| crystal | space group | case | method | remark | result | expt. |
|---|---|---|---|---|---|---|
| rhombohedral Mg4TeSe3 | R3m | - | an optimally tuned hybrid (PBE-based) | - | tuned amount of Fock exchange in the short range 44.8 %; spatial spread of the Wannier orbital on which the hybrid functional is tuned 2.78 Å² | - |
| trigonal In2BiTe3(01-11) surface | P-3m1 | - | r²SCAN+rVV10 | - | surface energy σ 0.39 J/m^2 | - |
| tetragonal Ni9Mn2W | P4/mmm | - | r²SCAN+DMFT at 600 K with a fixed double counting | - | relative resistivity variation (assumed scattering rate 1/τ → 0.1/τ) 24 %; paramagnetic-state power factor at 600 K from dynamical mean-field theory 2.7 μW/(cm K²); paramagnetic-state electron thermal conductivity at 600 K from dynamical mean-field theory 11.0 W/(m·K) | - |
| orthorhombic Na2RbP | Pmmn | - | BSE on r²SCAN | - | P K-edge linear dichroism 0.22 Mb; BSE core-exciton binding energy of the first P K-edge peak -1.2 eV | - |
| triclinic Nb2Sr6O11(1-13) surface | P1 | - | r²SCAN+rVV10 | - | surface energy σ 1.21 J/m^2 | - |
| cubic BeCd3Te4 | P-43m | - | r2SCAN meta-GGA | - | shear modulus μ 18 GPa; elastic modulus 48 GPa | - |
| LiGe3SbTe5 | R3m | - | Boltzmann equation in r²SCAN+rVV10 | - | fraction of the phonon thermal conductivity carried by interband tunneling at room temperature (r2SCAN BTE) 24.12 %; ratio of maximum to minimum directional lattice thermal conductivity at room temperature from the Boltzmann transport equation with the r2SCAN functional 2.62; smallest eigenvalue of the κL tensor at room temperature (r2SCAN-BTE) 0.48 W/(m·K); average phonon linewidth-to-frequency ratio at room temperature from the Boltzmann transport equation with r2SCAN 6.00 %; average lattice thermal conductivity at room temperature from the Boltzmann transport equation with r2SCAN 1.00 W/(m·K) | - |
| monoclinic CdAg2SiSeS3(110) surface | Cm | - | r2SCAN meta-GGA | - | surface energy σ 0.44 J/m^2 | - |
| orthorhombic GaNaK2As2 | Ibam | - | r2SCAN meta-GGA | - | shear modulus μ 15 GPa; elastic modulus 38 GPa | - |
| niningerite (MgS) | - | - | r²SCAN+rVV10 | - | heat of formation -1.71 eV/atom | formation enthalpy -346 kJ/mol (298.15 K) |
| tetragonal W7Ti(101) surface | P4/mmm | - | r2SCAN meta-GGA | - | surface energy σ 3.74 J/m^2 | - |
| triclinic Ti7Fe13O30 | P1 | gap: HSE06, wavelength: 248, period: 100, width: 30, height: 150 | Meep, on r²SCAN+U with the gap of HSE06 | - | wire-grid polarizer extinction ratio at 248 nm 23.3 dB; optical transmission through the wire-grid polarizer (WGP) at 248 nm 50 % | - |
| hexagonal Pt2Si3 | P6_3/mmc | - | r2SCAN meta-GGA | - | cell volume per atom 15.9 Å³/atom | - |
| tetragonal AlInSe2 | I4/mcm | - | r2SCAN meta-GGA | - | shear modulus μ 24 GPa; elastic modulus 59 GPa | - |
| orthorhombic TiBaOF4 | Pbcm | gap: HSE06, wavelength: 589, thickness: 500 | r²SCAN with independent particles and HSE06's gap, at long wavelengths | - | n(0) (IPA) 1.71; Δn(ω→0) in the IPA 0.107 | - |
| monoclinic Ca3SrO4 | C2/m | - | r2SCAN meta-GGA | - | shear modulus μ 74 GPa; elastic modulus 180 GPa | - |
| thortveitite-type In2Si2O7 | - | - | r2SCAN meta-GGA | - | lattice thermal conductivity along the a axis at room temperature from the Boltzmann transport equation with r2SCAN 9.09 W/(m·K); b-axis lattice thermal conductivity at room temperature from the Boltzmann transport equation with r2SCAN 8.17 W/(m·K); lattice thermal conductivity κL in the c direction at room temperature from the phonon BTE with the r2SCAN functional 10.61 W/(m·K); phonon mean free path at which the normalized cumulative κL reaches 0.5 (BTE with r2SCAN, T = 300 K) 57.7 nm; mean κ_lat at room temperature with no phonon–isotope scattering (r2SCAN phonon BTE) 9.38 W/(m·K); r2SCAN BTE 4ph share of heat-carrying phonon scattering at room temperature 11.1 % | - |
| tetragonal BeAg2SiTe4 | I-4 | - | phonons at Γ and the response to a field (r²SCAN) | - | static permittivity entered in the AMSET transport calculation 10.7; effective polar optical phonon energy ħω_po 24 meV | - |
| monoclinic WGeAs | C2/m | - | DFT (PBEsol) | - | shear modulus μ 112 GPa; elastic modulus 275 GPa | - |
| ZrSiPo | P4/nmm | - | r2SCAN meta-GGA | - | TD-DFT optical penetration depth δp at λ = 30.4 nm 19.5 nm; TD-DFT optical penetration depth δp at λ = 58.4 nm 74.5 nm; 30.4 nm reflectivity calculated with time-dependent DFT 0.57 %; 58.4 nm reflectivity calculated with time-dependent DFT 4.2 % | - |
| defect chalcopyrite Ga2CdTe4 | I-4 | - | DD-RSH-CAM with spin-orbit coupling | - | theoretical electronic band gap 1.91 eV | - |
| rhombohedral CuPtBa6(10-11) surface | R-3 | - | r2SCAN meta-GGA | perhaps lowered by a distortion | surface energy σ 0.39 J/m^2 | - |
| monoclinic RhNi2Sc8 | C2/m | - | r2SCAN meta-GGA | - | theoretical electronic band gap 0.00 eV | - |
| tetragonal MoSc2 | I4/mmm | - | r2SCAN meta-GGA | - | total magnetic moment per atom 0.00 Bohr magnetons per atom | - |
| otavite (CdCO3) | - | - | HSE06 hybrid DFT | - | theoretical electronic band gap 4.83 eV | - |
| rhombohedral Ca2NaN | R3m | - | r2SCAN meta-GGA | - | cell volume per atom 26.9 Å³/atom | - |
| trigonal Cr2NaRb3O8 | P-3m1 | - | HSE06 hybrid DFT | - | Δn at 193 nm (HSE06 bands) 0.201; refractive index n at 193 nm from the HSE06 band structure 2.10 | - |
| orthorhombic In2IrLa | Pbcm | - | r2SCAN meta-GGA | - | shear modulus μ 30 GPa; elastic modulus 80 GPa | - |
| tetragonal BeCN2 | I-4m2 | - | r²SCAN+rVV10 | - | calculated density 2.17 g cm⁻³; energy relative to competing phases 73 meV per atom; atomization energy per atom 5.87 eV/atom | - |
| orthorhombic FeCa2O4 | Cmce | - | r2SCAN meta-GGA | - | cell volume per atom 11.8 Å³/atom | - |
| rhombohedral NbHf2C(10-14) surface | R-3m | - | r2SCAN meta-GGA | - | vacuum work function 3.70 eV | - |
| beta-Al2TiO5 | Cmcm | temperature: 300, grain: 20, mass of: Ti, mass: 183.8 | Boltzmann equation in r²SCAN, with Ti's mass set to 183.8 | - | average lattice thermal conductivity at room temperature for a grain size of 20 nm (BTE, r2SCAN, atomic mass of one element modified) 3.57 W/(m·K) | - |